{"compound": "orthorhombic Al5PAs4(100)", "space_group": "Imm2, #44", "system": "8.0 Å film", "method": "PBEsol", "ionisation energy [eV]": 5.47}
{"compound": "ilmenite potassium metaantimonate(10-11)", "system": "9.1 Å film", "method": "PBEsol+D3", "ionisation energy [eV]": 4.29}
{"compound": "monoclinic Ge2Si(001)", "space_group": "C2/c, #15", "system": "9.7 Å film, hydrogen-capped", "method": "r2SCAN", "ionisation energy [eV]": 4.69}
{"compound": "CuAlTe2", "space_group": "I-42d", "system": "(110) surface, 4.2 Å film", "method": "PBE+D3(BJ)", "ionisation energy [eV]": 5.40}